crystal & case & theory & isotropic hyperfine parameter a for ¹⁷O [MHz] & anisotropic ¹⁷O hyperfine coupling constant b (A∥ = a + 2b) [MHz] & ¹⁷O quadrupole coupling constant [MHz] & integrated spin magnetization in the atom's Voronoi volume [electrons] \\
\hline
baddeleyite-type HfO$_{2}$ & Os-on-Hf substitution (OsHf), charge +2, spin 1, about C1 symmetry, nucleus: O with 1 Os at 2.01 Å and 3 Hf at 2.19 to 2.32 Å, 2.01 Å from the atom with the most spin & DD-PBE0 on HSE06 geometries & -3.25 & -4.13 & -5.85 & 0.067 \\